Task: estimate the r2SCAN result for Er1 In1 Ni1 in P-62m.
Answer: permittivity at 633 nm (ε1) 1.7 and permittivity at 633 nm (ε2) 18

Q: What does r2SCAN give for B1 Ir2 Zn1 in P63/mmc?
A: The permittivity at 633 nm (ε1) is 0.06 and the permittivity at 633 nm (ε2) is 25.

Task: estimate the r²SCAN+rVV10 result for Au1 Nd1 Sb2 in P4/nmm.
Answer: permittivity at 633 nm (ε1) 6.6 and permittivity at 633 nm (ε2) 23

Task: estimate the r2SCAN result for Al1 Ba1 Mg2 Pd1 in P4/mmm.
Answer: permittivity at 633 nm (ε1) 8.9 and permittivity at 633 nm (ε2) 17

Task: estimate the r2SCAN result for Ca2 Ge3 Ir4 Ti1 in P-4m2.
Answer: permittivity at 633 nm (ε1) 2.7 and permittivity at 633 nm (ε2) 18

Task: estimate the r2SCAN result for Ge3 Pt2 Y1 in C2/m.
Answer: permittivity at 633 nm (ε1) 2.8 and permittivity at 633 nm (ε2) 24

Task: estimate the r2SCAN result for Ca1 Ge2 Ni4 Yb1 in P-6m2.
Answer: permittivity at 633 nm (ε1) -4.2 and permittivity at 633 nm (ε2) 9.7

Task: estimate the r2SCAN result for Y2Rh5InGe2 in P4/mbm.
Answer: permittivity at 633 nm (ε1) -0.24 and permittivity at 633 nm (ε2) 19

Q: What does r2SCAN give for In6 Pd4 Sr1 in P-6m2?
A: The permittivity at 633 nm (ε1) is -14 and the permittivity at 633 nm (ε2) is 14.

Q: What does r2SCAN give for Ag1 O3 Ru1 in Pmmm?
A: The permittivity at 633 nm (ε1) is -3.1 and the permittivity at 633 nm (ε2) is 7.3.

Task: estimate the r2SCAN result for ZnIn4 in I4/m.
Answer: permittivity at 633 nm (ε1) -45 and permittivity at 633 nm (ε2) 15

Task: estimate the r2SCAN result for Ga2 In1 Pt1 in Cmcm.
Answer: permittivity at 633 nm (ε1) -4.1 and permittivity at 633 nm (ε2) 40

Task: estimate the r2SCAN result for Ir1 Si3 Y1 in I4mm.
Answer: permittivity at 633 nm (ε1) 0.70 and permittivity at 633 nm (ε2) 25

Q: What does r2SCAN give for Al6 Cu2 Ni1 in Immm?
A: The permittivity at 633 nm (ε1) is -5.8 and the permittivity at 633 nm (ε2) is 3.0.

Task: estimate the r2SCAN result for Ag1 Pd1 Y2 in P21/m.
Answer: permittivity at 633 nm (ε1) -5.2 and permittivity at 633 nm (ε2) 12

Q: What does r2SCAN give for CaRhN in P4/mmm?
A: The permittivity at 633 nm (ε1) is -6.1 and the permittivity at 633 nm (ε2) is 14.

Q: What does r2SCAN give for Ag1 Mn1 Ti2 in P4/mmm?
A: The permittivity at 633 nm (ε1) is 4.7 and the permittivity at 633 nm (ε2) is 26.

Task: estimate the r2SCAN result for Mo3 N1 Zn2 in P4132.
Answer: permittivity at 633 nm (ε1) 2.2 and permittivity at 633 nm (ε2) 23

Q: What does r2SCAN give for C2 Co1 Mn1 Sc1 in I-4m2?
A: The permittivity at 633 nm (ε1) is 4.2 and the permittivity at 633 nm (ε2) is 20.

Task: estimate the r2SCAN result for Ag4 Se1 in I4/m.
Answer: permittivity at 633 nm (ε1) 3.7 and permittivity at 633 nm (ε2) 14

Task: estimate the r2SCAN result for Au4 Hf3 Si2 in P-62m.
Answer: permittivity at 633 nm (ε1) 11 and permittivity at 633 nm (ε2) 18

Task: estimate the r2SCAN result for LiSc3Ru2 in P4/mmm.
Answer: permittivity at 633 nm (ε1) -0.13 and permittivity at 633 nm (ε2) 16

Task: estimate the r2SCAN result for Li2AgSn2 in I41/amd.
Answer: permittivity at 633 nm (ε1) 2.2 and permittivity at 633 nm (ε2) 8.9

Q: What does r2SCAN give for C1 In2 P1 Zr4 in P-3m1?
A: The permittivity at 633 nm (ε1) is 3.0 and the permittivity at 633 nm (ε2) is 19.